* Sc3AsTe3 (I4_132, cubic), temperature: 300: Boltzmann equation in r2SCAN (remark: without scattering by electrons) r2SCAN direction-averaged lattice thermal conductivity κL at 300 K 3.74 W/m-K, minimum principal component of κph(300 K) from the BTE at the r²SCAN level 3.74 W/m-K, max-to-min anisotropy ratio of the phonon thermal conductivity at 300 K from r²SCAN BTE calculations 1.00